Computed values

Task: estimate the r2SCAN result for orthorhombic Na2VF4 (space group Cmmm, orthorhombic).
Answer: energy of formation -2.98 eV/atom

Q: What does r2SCAN give for hexagonal La5Pb3As (space group P63/mcm, hexagonal)?
A: The energy of formation is -1.05 eV/atom.

Q: What does PBE give for orthorhombic ZrTaW (space group Imma, orthorhombic)?
A: The energy of formation is -0.07 eV/atom.

Q: What does PBE give for trigonal Sc5Be6Si6 (space group P-31m, trigonal)?
A: The energy of formation is -0.41 eV/atom.

Q: What does r2SCAN give for rhombohedral KAl(CO3)2 (space group R-3c, rhombohedral)?
A: The energy of formation is -2.09 eV/atom.

Q: What does r2SCAN give for CsNaPbTe2 (space group I-4m2)?
A: The energy of formation is -0.90 eV/atom.

Q: What does r2SCAN give for monoclinic Na2Pd2O3 (space group P21/m, monoclinic)?
A: The energy of formation is -1.01 eV/atom.

Q: What does r²SCAN+U give for monoclinic Li2Fe3NbO8 (space group Cc, monoclinic)?
A: The energy of formation is -2.13 eV/atom.